SrTl2 (space group P63/mmc), (20-23) surface by r2SCAN+rVV10 -> surface energy 0.73 J/m2
Y3Se4 (space group Cmmm) by isotropic Eliashberg theory in r2SCAN -> superconducting temperature by isotropic Eliashberg theory in r2SCAN, with any correction for spin-orbit coupling 0.0 K
Sc1 Sn4 Tc1 (space group I4/mcm, No. 140) by DFT (r2SCAN) -> width of the hyperbolic range of photon energy 0.00 eV, chroma C* 4, lightness L* 80, redness a* -2, yellowness b* 3, least plasma energy over polarisations 2.06 eV
Ca2 Ga2 O5 (space group Pbca, No. 61), temperature: 300 by DFT-PBEsol -> mean lattice thermal conductivity with one isotope of each element at 300 K by the Boltzmann equation in PBEsol 2.22 W/(m K), share of the heat-carrying phonons' scattering that is by four-phonon collisions at 300 K by the Boltzmann equation in PBEsol 13.0 %, free path beyond which half of the heat is carried at 300 K by the Boltzmann equation in PBEsol 22.5 nm
Hf1 Pr3 Sb5 (space group P6_3/mcm, No. 193) by r2SCAN, for the best-conducting or the mean polarisation (remark: above a zero of ε1 at 1.15 eV that is too damped to count) -> energy of the lowest plasmon for the best-conducting or the mean polarisation 14.93 eV
In1 N4 Nb3 (space group Pm-3m, No. 221) by DFT-PBEsol -> shear modulus 43 GPa, Young's modulus 123 GPa
BiIn2GaS6 (space group P21/m) by hybrid DFT (HSE06) -> computed band gap 2.72 eV
Ba2BiInSe5 (space group Cmc21) by DFT (r2SCAN) -> electronic permittivity 7.35
La2 Ni1 Si1 (space group Amm2, No. 38) by r2SCAN+rVV10 -> net magnetic moment 0.00 μB/atom
Bi4 S2 Te1 (space group R-3m, No. 166) by r2SCAN+D4 -> shear modulus 19 GPa, Young's modulus 48 GPa
Sr2CaReO6 (space group P21/c) by DFT (r2SCAN) -> density 6.01 g/cm³, energy above competing phases -19 meV/atom, cohesive energy 5.78 eV/atom, states at Fermi level 0.12 per eV per atom
Al7 Ni3 (space group Im-3m, No. 229) by DFT-PBEsol -> shear modulus 73 GPa, Young's modulus 184 GPa
BaCaTi2O6 (space group Amm2) by hybrid DFT (HSE06) -> net magnetic moment 0.00 μB/atom
Hg1 O4 Y2 (space group Fd-3m, No. 227), (111) facet by DFT (r2SCAN) -> surface energy 1.04 J/m2
LaCo3Ga2 (space group P6/mmm) by r2SCAN+DMFT at 600 K with a fixed double counting (remark: with mostly assumed scattering) -> paramagnet's electronic thermal conductivity at 600 K by DMFT 22.7 W/(m K)
antiperovskite Ca3BiN (space group Pm-3m), (110) surface by DFT (r2SCAN) -> surface energy 0.99 J/m2